Compound, Symmetry, Functional, Result
Hf3ZrPt4, Pm, r²SCAN, reflectivity (450 nm) 46 %; reflectivity (550 nm) 50 %; reflectivity (633 nm) 49 %; reflectivity (650 nm) 49 %
Ag5BiS4, Immm, r²SCAN, Ag 4d PDOS per atom integrated over occupied states 9.8; DOS-weighted average of E − E_VBM over occupied Ag 4d states -3.78 eV; Bi 6s PDOS per atom integrated over occupied states 2.0; DOS-weighted average of E − E_VBM over occupied Bi 6s states -10.82 eV; Bi 6p PDOS per atom integrated over occupied states 2.1; S 3p PDOS per atom integrated over occupied states 4.9
V4Ni2C, Fd-3m, r²SCAN, V 3d PDOS per atom integrated over occupied states 3.9; V 3d-band center vs. E_F (occupied states) -2.20 eV; Ni 3d PDOS per atom integrated over occupied states 8.7; Ni 3d-band center vs. E_F (occupied states) -2.67 eV; C 2p PDOS per atom integrated over occupied states 3.4; C 2p-band center vs. E_F (occupied states) -4.35 eV
ZrCuAu2Zn2, P-3m1, r²SCAN, Im ε_inter at ħω = 0.5 eV 75; Im ε_inter at ħω = 0.75 eV 48; Im ε_inter at ħω = 1 eV 35; Im ε_inter at ħω = 1.25 eV 31; Im ε_inter at ħω = 1.5 eV 24; Im ε_inter at ħω = 2 eV 13